YbH2P2O7 (C2/c) was studied in DFT-r2SCAN, where its interband absorption onset energy equals 2.48 eV, its total solar absorptance of an opaque surface equals 93 %, its visible light transmission (VLT) through a 10 nm film equals 93 %, its width of the photon-energy range with hyperbolic dispersion equals 0.00 eV and its ⟨ε_2^inter⟩ (800–2500 nm) equals 0.06.
Within DFT-r2SCAN, Li3PrBi2 (P-3m1) is found to have an interband absorption onset energy of 0.86 eV, a total solar absorptance of an opaque surface of 56 %, a visible light transmission (VLT) through a 10 nm film of 33 %, a width of the photon-energy range with hyperbolic dispersion of 0.00 eV and a ⟨ε_2^inter⟩ (800–2500 nm) of 6.7.
Within DFT-r2SCAN, ScPdSb (P63mc) is found to have an interband absorption onset energy of 0.34 eV, a total solar absorptance of an opaque surface of 54 %, a visible light transmission (VLT) through a 10 nm film of 23 %, a width of the photon-energy range with hyperbolic dispersion of 0.00 eV and a ⟨ε_2^inter⟩ (800–2500 nm) of 15.
LaScNiP2 (P63mc) was studied in DFT-r2SCAN, where its interband absorption onset energy equals 0.49 eV, its total solar absorptance of an opaque surface equals 54 %, its visible light transmission (VLT) through a 10 nm film equals 31 %, its width of the photon-energy range with hyperbolic dispersion equals 0.00 eV and its ⟨ε_2^inter⟩ (800–2500 nm) equals 13.
YIr3Si7 (R-3c) was studied in DFT-r2SCAN, where its interband absorption onset energy equals 0.74 eV, its total solar absorptance of an opaque surface equals 53 %, its visible light transmission (VLT) through a 10 nm film equals 25 %, its width of the photon-energy range with hyperbolic dispersion equals 0.00 eV and its ⟨ε_2^inter⟩ (800–2500 nm) equals 5.5.
Sr4PdBi2Sb2 (C2/m) was studied in r²SCAN+rVV10, where its interband absorption onset energy equals 0.35 eV, its total solar absorptance of an opaque surface equals 52 %, its visible light transmission (VLT) through a 10 nm film equals 29 %, its width of the photon-energy range with hyperbolic dispersion equals 0.00 eV and its ⟨ε_2^inter⟩ (800–2500 nm) equals 14.
Within r²SCAN+rVV10, AgCuSb2Se4 (C2) is found to have an interband absorption onset energy of 0.51 eV, a total solar absorptance of an opaque surface of 56 %, a visible light transmission (VLT) through a 10 nm film of 24 %, a width of the photon-energy range with hyperbolic dispersion of 0.00 eV and a ⟨ε_2^inter⟩ (800–2500 nm) of 4.8.
ScTaN2 (R3m) was studied in DFT-r2SCAN, where its interband absorption onset energy equals 0.37 eV, its total solar absorptance of an opaque surface equals 54 %, its visible light transmission (VLT) through a 10 nm film equals 14 %, its width of the photon-energy range with hyperbolic dispersion equals 0.00 eV and its ⟨ε_2^inter⟩ (800–2500 nm) equals 2.6.
Within r²SCAN+U, UNb2O7 (Cmcm) is found to have an interband absorption onset energy of 0.62 eV, a total solar absorptance of an opaque surface of 82 %, a visible light transmission (VLT) through a 10 nm film of 85 %, a width of the photon-energy range with hyperbolic dispersion of 0.00 eV and a ⟨ε_2^inter⟩ (800–2500 nm) of 1.3.
CuCoPdS4 (Imma) was studied in DFT-r2SCAN, where its interband absorption onset energy equals 0.51 eV, its total solar absorptance of an opaque surface equals 51 %, its visible light transmission (VLT) through a 10 nm film equals 23 %, its width of the photon-energy range with hyperbolic dispersion equals 0.00 eV and its ⟨ε_2^inter⟩ (800–2500 nm) equals 13.
MnRhS4 (P21/c) was studied in DFT-r2SCAN, where its interband absorption onset energy equals 0.65 eV, its total solar absorptance of an opaque surface equals 51 %, its visible light transmission (VLT) through a 10 nm film equals 26 %, its width of the photon-energy range with hyperbolic dispersion equals 0.00 eV and its ⟨ε_2^inter⟩ (800–2500 nm) equals 12.
Within DFT-r2SCAN, Ca3Mg4Si4 (Immm) is found to have an interband absorption onset energy of 0.37 eV, a total solar absorptance of an opaque surface of 53 %, a visible light transmission (VLT) through a 10 nm film of 15 %, a width of the photon-energy range with hyperbolic dispersion of 0.13 eV and a ⟨ε_2^inter⟩ (800–2500 nm) of 2.5.
Within r²SCAN+rVV10, Cs6PdSb2 (R-3m) is found to have an interband absorption onset energy of 0.62 eV, a total solar absorptance of an opaque surface of 70 %, a visible light transmission (VLT) through a 10 nm film of 54 %, a width of the photon-energy range with hyperbolic dispersion of 0.00 eV and a ⟨ε_2^inter⟩ (800–2500 nm) of 4.0.
MoFeSi (F-43m) was studied in DFT-r2SCAN, where its interband absorption onset energy equals 0.66 eV, its total solar absorptance of an opaque surface equals 42 %, its visible light transmission (VLT) through a 10 nm film equals 13 % and its ⟨ε_2^inter⟩ (800–2500 nm) equals 8.8.
SrPdBN (P4/nmm) was studied in DFT-r2SCAN, where its interband absorption onset energy equals 0.35 eV, its total solar absorptance of an opaque surface equals 63 %, its visible light transmission (VLT) through a 10 nm film equals 51 %, its width of the photon-energy range with hyperbolic dispersion equals 0.00 eV and its ⟨ε_2^inter⟩ (800–2500 nm) equals 18.
Within r²SCAN+rVV10, Mo3Te2S4 (P3m1) is found to have an interband absorption onset energy of 0.95 eV, a total solar absorptance of an opaque surface of 60 %, a visible light transmission (VLT) through a 10 nm film of 32 %, a width of the photon-energy range with hyperbolic dispersion of 0.00 eV and a ⟨ε_2^inter⟩ (800–2500 nm) of 2.5.
AgAuNb2Se4 (P-3m1) was studied in DFT-r2SCAN, where its interband absorption onset energy equals 0.60 eV, its total solar absorptance of an opaque surface equals 62 %, its visible light transmission (VLT) through a 10 nm film equals 48 %, its width of the photon-energy range with hyperbolic dispersion equals 0.00 eV and its ⟨ε_2^inter⟩ (800–2500 nm) equals 8.7.
Within DFT-r2SCAN, Mg2IrB6 (Pbam) is found to have an interband absorption onset energy of 0.50 eV, a total solar absorptance of an opaque surface of 61 %, a visible light transmission (VLT) through a 10 nm film of 32 %, a width of the photon-energy range with hyperbolic dispersion of 0.00 eV and a ⟨ε_2^inter⟩ (800–2500 nm) of 3.4.
YMgSe2 (R3m) was studied in DFT-r2SCAN, where its interband absorption onset energy equals 1.29 eV, its total solar absorptance of an opaque surface equals 72 %, its visible light transmission (VLT) through a 10 nm film equals 53 %, its width of the photon-energy range with hyperbolic dispersion equals 0.00 eV and its ⟨ε_2^inter⟩ (800–2500 nm) equals 1.1.
hexagonal zirconium(II) oxide was studied in DFT-r2SCAN, where its interband absorption onset energy equals 0.71 eV, its total solar absorptance of an opaque surface equals 51 %, its visible light transmission (VLT) through a 10 nm film equals 14 %, its width of the photon-energy range with hyperbolic dispersion equals 0.00 eV and its ⟨ε_2^inter⟩ (800–2500 nm) equals 3.7.
Within r²SCAN+rVV10, CaZnBi (C2/m) is found to have an interband absorption onset energy of 0.43 eV, a total solar absorptance of an opaque surface of 53 %, a visible light transmission (VLT) through a 10 nm film of 20 %, a width of the photon-energy range with hyperbolic dispersion of 0.00 eV and a ⟨ε_2^inter⟩ (800–2500 nm) of 6.0.
Within r²SCAN+rVV10, WMo2Te4S2 (P3m1) is found to have an interband absorption onset energy of 1.25 eV, a total solar absorptance of an opaque surface of 59 %, a visible light transmission (VLT) through a 10 nm film of 35 %, a width of the photon-energy range with hyperbolic dispersion of 0.00 eV and a ⟨ε_2^inter⟩ (800–2500 nm) of 1.6.
Within DFT-r2SCAN, YCu4In (F-43m) is found to have an interband absorption onset energy of 0.69 eV, a plasmonic quality factor −ε_1/ε_2 at 633 nm of 0.48, a total solar absorptance of an opaque surface of 33 %, a visible light transmission (VLT) through a 10 nm film of 14 % and a ⟨ε_2^inter⟩ (800–2500 nm) of 38.
Within r²SCAN+U, CeAc2CrO6 (Fm-3m) is found to have an interband absorption onset energy of 3.84 eV, a total solar absorptance of an opaque surface of 84 %, a visible light transmission (VLT) through a 10 nm film of 89 % and a ⟨ε_2^inter⟩ (800–2500 nm) of 0.12.